Ta₃Al₃B (Fd-3m, No. 227) was studied in r2SCAN, where its Ta–B nearest-neighbor distance equals 2.23 Å and its NN Al–Al separation equals 2.60 Å.

Within r2SCAN+rVV10, OsO₂Br₂ (I4/mmm, No. 139) is found to have an Os–O nearest-neighbor distance of 1.85 Å and an Os–Br nearest-neighbor distance of 2.49 Å.

Within r2SCAN, NaCdGaF₆ (P-31c, No. 163) is found to have a Ga–F nearest-neighbor distance of 1.90 Å, a Na–F nearest-neighbor distance of 2.24 Å and a Cd–F nearest-neighbor distance of 2.25 Å.

Within r2SCAN, Ti₄BBi₂ (I4/mcm, No. 140) is found to have a Ti–B nearest-neighbor distance of 2.38 Å and a Ti–Bi nearest-neighbor distance of 2.88 Å.

Y₂PtZn₂ (C2/m, No. 12) was studied in r2SCAN, where its Pt–Zn nearest-neighbor distance equals 2.56 Å, its NN Zn–Zn separation equals 2.60 Å and its Y–Pt nearest-neighbor distance equals 2.94 Å.

Within r2SCAN, Sr₂Ni₃Ge₂ (Pmma, No. 51) is found to have a Ni–Ge nearest-neighbor distance of 2.32 Å, a Sr–Ni nearest-neighbor distance of 2.86 Å and a Sr–Ge nearest-neighbor distance of 3.22 Å.

Within r2SCAN, Y₃Mg₃Cu₂Zn (P-62m, No. 189) is found to have a Mg–Zn nearest-neighbor distance of 2.73 Å, a Mg–Cu nearest-neighbor distance of 2.88 Å and an Y–Cu nearest-neighbor distance of 3.02 Å.

Y₃Cu₂Ga (P-3m1, No. 164) was studied in r2SCAN, where its Y–Cu nearest-neighbor distance equals 2.96 Å and its Y–Ga nearest-neighbor distance equals 3.04 Å.

Sr₄MgSb₃O₁₂ (Im-3m, No. 229) was studied in r2SCAN, where its Sb–O nearest-neighbor distance equals 1.96 Å, its Mg–O nearest-neighbor distance equals 2.08 Å and its Sr–O nearest-neighbor distance equals 2.86 Å.

Within r2SCAN+rVV10, BaSrAs (F-43m, No. 216) is found to have a Ba–As nearest-neighbor distance of 3.30 Å and a Sr–As nearest-neighbor distance of 3.30 Å.

Within r2SCAN, Y₃Co₂Ga₃ (Cmcm, No. 63) is found to have a Co–Ga nearest-neighbor distance of 2.44 Å, an Y–Co nearest-neighbor distance of 2.95 Å and an Y–Ga nearest-neighbor distance of 2.96 Å.

NaW₂O₂Br₆ (Imm2, No. 44) was studied in r2SCAN+U+rVV10, where its W–O nearest-neighbor distance equals 1.89 Å, its W–Br nearest-neighbor distance equals 2.51 Å and its Na–Br nearest-neighbor distance equals 3.14 Å.

Within r2SCAN+rVV10, C10H14B2Cl4N2O4Pd (P-1) is found to have a H–O nearest-neighbor distance of 0.97 Å, a N–H nearest-neighbor distance of 1.03 Å, a H–C nearest-neighbor distance of 1.08 Å, a B–O nearest-neighbor distance of 1.36 Å, a NN C–C separation of 1.38 Å and a Pd–Cl nearest-neighbor distance of 2.31 Å.

Within r2SCAN, AgZrTiS₄ (Imm2, No. 44) is found to have a Ti–S nearest-neighbor distance of 2.44 Å, an Ag–S nearest-neighbor distance of 2.46 Å and a Zr–S nearest-neighbor distance of 2.52 Å.

Y₂ScB₆ (Pbam, No. 55) was studied in r2SCAN, where its NN B–B separation equals 1.75 Å, its Sc–B nearest-neighbor distance equals 2.46 Å and its Y–B nearest-neighbor distance equals 2.67 Å.

La2Cu4Sn3Ge (P-4m2) was studied in r2SCAN, where its Cu–Ge nearest-neighbor distance equals 2.57 Å, its Cu–Sn nearest-neighbor distance equals 2.57 Å and its La–Sn nearest-neighbor distance equals 3.39 Å.

Within r2SCAN, Li₅SiN₃ (C2/c, No. 15) is found to have a Si–N nearest-neighbor distance of 1.74 Å and a Li–N nearest-neighbor distance of 1.91 Å.

LiYbFeF₆ (P-1, No. 2) was studied in r2SCAN+U, where its Fe–F nearest-neighbor distance equals 2.00 Å, its Li–F nearest-neighbor distance equals 2.00 Å and its Yb–F nearest-neighbor distance equals 2.18 Å.

Mg₄Al₅ (P6₃/mmc, No. 194) was studied in r2SCAN, where its NN Al–Al separation equals 2.59 Å and its Mg–Al nearest-neighbor distance equals 2.82 Å.

Within r2SCAN, Sr₂Ga₃Al₄Sn (P-4m2, No. 115) is found to have a Ga–Al nearest-neighbor distance of 2.53 Å, an Al–Sn nearest-neighbor distance of 2.73 Å and a Sr–Al nearest-neighbor distance of 3.46 Å.

Within r2SCAN+U, Ca₂Fe₂O₇ (Fd-3m, No. 227) is found to have a Fe–O nearest-neighbor distance of 1.89 Å and a Ca–O nearest-neighbor distance of 2.15 Å.

Within r2SCAN, Ti₂Nb₃Pd (P-1, No. 2) is found to have a Ti–Pd nearest-neighbor distance of 2.69 Å, a Ti–Nb nearest-neighbor distance of 2.76 Å and a NN Nb–Nb separation of 2.77 Å.

Hf₃ZrV₈ (P3m1, No. 156) was studied in r2SCAN, where its NN V–V separation equals 2.57 Å, its Hf–V nearest-neighbor distance equals 3.04 Å and its Zr–V nearest-neighbor distance equals 3.04 Å.

W₃Mo₅ (Pmm2, No. 25) was studied in r2SCAN, where its NN Mo–Mo separation equals 2.73 Å, its W–Mo nearest-neighbor distance equals 2.73 Å and its NN W–W separation equals 2.74 Å.